DFT results

orthorhombic La2Pd4ZnAl3 (C222), thallium substituting for aluminum (4-fold site), 1 in 9 by r²SCAN -> substitution energy E_sub 0.7 eV
trigonal Si11C (P3m1) by GFN1-xTB (tight binding) -> DOS within ~0.4 eV of E_F 0.097 states/eV per atom
Hf2Ti2BiSb (I4mm), (100) surface, 5.9 Å film by PBEsol (remark: doubtful: the cells may differ in a second way, such as a distortion that only some of them made, so their differences needn't come from the stated change) -> E_surf 1.7 J/m2
monoclinic ZnBi2F8 (010) surface (C2/m), 7.3 Å film by HISS -> valence band maximum below the vacuum level 9.1 eV
CuBSSe (I212121) by PBEsol+D3(BJ) (remark: doubtful: it includes the strain energy of another functional's geometry) -> formation energy from the elements -0.3 eV per atom
Ti3IrRh2 (P4/mmm), Hf substituting for Ti (next to 4 Ir, 4 Rh and 4 Ti), 1 in 12 by MACE-MPA-0 (machine-learned potential) -> substitution energy E_sub -0.1 eV
NaSnBr3, Cl substituting for Br (next to 3 Na and 3 Sn) in a sheet, 1 in 12 by r²SCAN -> substitution energy E_sub -0.2 eV
orthorhombic Sc5AsSe4 (100) surface (Immm), 7.6 Å film by MGGAC -> work function Φ 3.4 eV
orthorhombic MgGa (100) surface (Cmcm), 9.8 Å film by TM (remark: doubtful: it includes the strain energy of another functional's geometry) -> E_surf 1.0 J/m2
SrIrZn2 (R3m), Y substituting for Sr, 1 in 8 by PBEsol -> substitution energy E_sub -0.4 eV
trigonal Ca2MgCu2 (P-3m1), cadmium substituting for magnesium, 1 in 6 by LDA (remark: doubtful: it includes the strain energy of another functional's geometry) -> substitution energy E_sub -0.2 eV
rhombohedral SnGe8C (R3m) by r²SCAN -> volume per atom 22 Å3/atom